First-principles data

When Ag5ScF8 [C2/m] is calculated with PET-MAD-S 1.6 (machine-learned potential), the Voigt–Reuss–Hill shear modulus is 7.34 GPa, the isotropic Young's modulus in the Voigt–Reuss–Hill (VRH) scheme is 20.96 GPa, the VRH Poisson's ratio is 0.427, the polycrystalline longitudinal sound velocity is 3.183 km s⁻¹, the vt (polycrystal) is 1.138 km s⁻¹ and the Debye temperature from elastic constants is 154.7 K.
We ran PET-OMat-S (machine-learned potential) on BeZnSi₂Sb₂P₂ [C2] and found that its Voigt–Reuss–Hill shear modulus is 40.75 GPa, its isotropic Young's modulus in the Voigt–Reuss–Hill (VRH) scheme is 101.7 GPa, its largest normal-mode wavenumber at the simulation cell's Brillouin-zone center is 493.3 cm^-1, its mixing enthalpy with respect to I4̄ BeZnSi₂P₄ and I4̄ BeZnSi₂Sb₄ is 76.13 meV/atom, its VRH Poisson's ratio is 0.248 and its polycrystalline longitudinal sound velocity is 5.444 km s⁻¹.
When Sn₆S₅Se [P3̄m1] is calculated with DFT (PBEsol), the Voigt–Reuss–Hill shear modulus is 32.95 GPa, the isotropic Young's modulus in the Voigt–Reuss–Hill (VRH) scheme is 83.70 GPa, the elastic constant C11 is 103.5 GPa, the elastic constant C12 is 31.54 GPa, the elastic constant C13 is 47.62 GPa and the elastic constant C33 is 85.60 GPa.
When HfZrTa2Si2 [Fmm2] is calculated with PET-MAD-S 1.6 (machine-learned potential), the Voigt–Reuss–Hill shear modulus is 91.91 GPa, the isotropic Young's modulus in the Voigt–Reuss–Hill (VRH) scheme is 229.1 GPa, the VRH Poisson's ratio is 0.246, the polycrystalline longitudinal sound velocity is 4.981 km s⁻¹, the vt (polycrystal) is 2.891 km s⁻¹ and the Debye temperature from elastic constants is 369.2 K.